Simulation summary

trigonal SrFe₂O₆ (space group P3̄1m) / r²SCAN+rVV10 / harmonic average of the effective mass of holes over crystal directions: 1.457 m_e / largest on-site spin moment: 2.471 μB
monoclinic CsAsH (space group C2/m) / MS0 / harmonic average of the effective mass of holes over crystal directions: 0.650 m_e
tetragonal Sr₂Cu₂SSeF₂ (space group P4mm) / AM05 / harmonic average of the effective mass of holes over crystal directions: 0.775 m_e
orthorhombic Cs₂MgSn (space group Cmcm) / GGA-PBEsol (remark: doubtful) / harmonic average of the effective mass of holes over crystal directions: 0.673 m_e
monoclinic IrRhP₄ (space group Pc) / GGA-PBEsol (remark: doubtful) / harmonic average of the effective mass of holes over crystal directions: 0.324 m_e
monoclinic MoReS₄ (space group Pm) / r²SCAN+D3(BJ) (remark: doubtful: the gap is so narrow that the bands may be inverted) / harmonic average of the effective mass of holes over crystal directions: 0.909 m_e
tetragonal K₂MnCl₄Br₂ (space group I4/mmm) / GGA-PBEsol (remark: doubtful) / harmonic average of the effective mass of holes over crystal directions: 1.175 m_e
rhombohedral SnS₂ (tin(IV) sulfide) (space group R3̄m) / r²SCAN+D3(BJ) (remark: doubtful) / harmonic average of the effective mass of holes over crystal directions: 1.314 m_e